WRuCu2Al6 in C2, Fe-for-Cu substitution (FeCu) (14-fold site), on 1 of 6 sublattice sites
functional: SevenNet-0 (machine-learned potential)
substitution energy: -0.03 eV

YAlSi(110) surface in I41md, film thickness 5.7 Å
functional: SOGGA
remark: doubtful: it includes the strain energy of another functional's geometry
E_surf: 1.35 J/m²

Hf2Nb3C2N3 in C2/m, (100) surface, 13.8 Å film
functional: HSE06
computed band gap E_g: 0.00 eV

Ru5Ni2 in R-3m, (11-20) surface, 4.0 Å film
functional: HSE03
DOS near E_F (about ±0.2 eV): 0.997 states/eV per atom

In4GeS3(100) surface in I4/mmm, film thickness 13.9 Å
functional: r²SCAN
E_surf: 0.35 J/m²

Ti2TaSb in P42/mmc
functional: mTASK
DOS near E_F (about ±0.4 eV): 1.105 states/eV per atom

RbNaCdO2, (001) film, about 7 Å thick (on the ordered crystal's own axes), with Tl for the outermost Rb
functional: r²SCAN
E_vac − E_CBM: 2.24 eV

MgAuZn2(100) surface in I-4m2, film thickness 8.1 Å
functional: r2SCAN+SOC
remark: doubtful: it includes the strain energy of another functional's geometry
E_surf: 1.02 J/m²

SrGaN(100) surface in P4/nmm, film thickness 5.7 Å
functional: PBEsol
E_vac − E_CBM: 3.42 eV

chalcopyrite magnesium germanium arsenide
functional: MGGAC
computed largest spacing between adjacent energy levels near the Fermi level: 2.023 eV
computed E_LUMO − E_HOMO: 2.023 eV

Ta3W2Mo4 in P-3m1, Hf-for-Ta substitution (HfTa) (14-fold site), on 1 of 12 sublattice sites
functional: HSE06
DOS near E_F (about ±0.4 eV): 0.441 states/eV per atom

Sc2Nb3Ge3 in Amm2
functional: r2SCAN+rVV10
DOS near E_F (about ±0.4 eV): 0.493 states/eV per atom

In3Ga2Sb5 in Cm, neutral Sb vacancy (VSb) (next to 1 Ga and 3 In), 30-atom supercell, elemental reference states
functional: HSE06
remark: doubtful: it includes the strain energy of another functional's geometry
formation enthalpy: 2.84 eV

YGeS in I4/mmm, In-for-Ge substitution (InGe), on 1 of 10 sublattice sites
functional: AM05
DOS near E_F (about ±0.4 eV): 0.370 states/eV per atom

L12 PtNi3, Be-for-Ni substitution (BeNi), on 1 of 24 sublattice sites
functional: optPBE-vdW
DOS near E_F (about ±0.4 eV): 1.502 states/eV per atom
spin polarization ratio near the Fermi energy: -41.60 %
total spin magnetic moment of the cell: 15.74 Bohr magnetons
maximum local spin moment: 0.668 Bohr magnetons

PtCo2NiIrAl5 in Cm
functional: PBEsol
computed band gap E_g: 0.00 eV

BaZnAl2(11-20) surface in R-3m, film thickness 4.3 Å
functional: AM05
computed band gap E_g: 0.00 eV

Ir4Ni in C2/m, Cu substituting for Ir, 1 in 24
functional: r²SCAN
DOS near E_F (about ±0.4 eV): 1.113 states/eV per atom

NbFeGe(100) surface in Pnma, film thickness 12.5 Å
functional: r2SCAN+rVV10
DOS near E_F (about ±0.2 eV): 0.815 states/eV per atom

MgAu5Bi in P4/mmm, neutral Au-on-Bi antisite, 28-atom cell
functional: HSE06
DOS near E_F (about ±0.4 eV): 0.299 states/eV per atom

Ca2YAg in P4mm
functional: PBEsol
C13: 20.02 GPa
C33: 48.99 GPa
C44: 19.00 GPa
isotropic Poisson ratio (VRH): 0.256
isotropic aggregate V_P: 3.856 km s⁻¹
transverse elastic wave velocity in the polycrystal: 2.208 km s⁻¹

Li2CuRhO4 in P2/m, neutral Li vacancy (VLi) (6-fold site), 32-site supercell
functional: r2SCAN+D3(BJ)
total spin magnetic moment of the cell: 1 Bohr magnetons
maximum local spin moment: 0.506 Bohr magnetons

L21 VNi2Al, Cu-for-Ni substitution (Cu_Ni), on 1 of 16 sublattice sites
functional: r²SCAN
substitution energy: 0.59 eV

MgCd2HgTe4 in Pm, neutral Te vacancy (VTe) (next to 1 Cd, 1 Hg and 2 Mg), 32-site supercell
functional: HSE06
computed largest spacing between adjacent energy levels near the Fermi level: 1.634 eV
computed E_LUMO − E_HOMO: 1.634 eV